Task: estimate the HSE06 hybrid DFT result for Rh on the Hf site in m-HfO2 (μ_tot(q = +2) = 3 μB, μ_tot(q = +1) = 2 μB) (remark: the same atoms are lower as another defect; the spin is unsure; the host also self-traps holes; from an extrapolated curve; such barriers missed their lab check, and real ones can be far lower).
Answer: ΔE_b for h⁺ capture (Marcus), initial charge state +1 0.12 eV

Task: estimate the HISS result for the P–H complex (P_Si–H_i) in 4H-SiC (at the h site of Si, total magnetic moment 0 μ_B for q = +2 and 1 μ_B for q = +1, metastable configuration for q = +2) (remark: one charge is never the lowest (negative U); the pair isn't bound at some charges; one vibration describes it poorly; from an extrapolated curve; such barriers missed their lab check, and real ones can be far lower).
Answer: E_b (Marcus), electron capture, q = +2 0.00 eV and ΔE_b for h⁺ capture (Marcus), initial charge state +1 0.01 eV